## 4H-SiC:Zn (P63mc, [Zn] = 1.3×10²¹ cm⁻³, 2.78% of C sites), dopants: neutral and periodic, site: hexagonal, neighbors: 4 Si, lattice: undoped r2SCAN, site symmetry: 3m, SOC: off
HSE06 on r²SCAN geometries results
remark: not checked against measurements; another form is close in energy, and other methods may prefer it
percentage contribution of zinc to the conduction band minimum (CBM): 4.4 %
exchange splitting of the conduction band minimum (minority minus majority spin): 0.043 eV